At the HSE06 hybrid DFT level, H6PdRb2 in Fm-3m (+0.5% biaxial strain parallel to (001)) (remark: doubtful) shows a mean electron mass of 0.68 m_e.
At the TASK level, C6HfSi4Zr in Cm (+2% biaxial strain parallel to (001)) shows a mean electron mass of 0.34 m_e.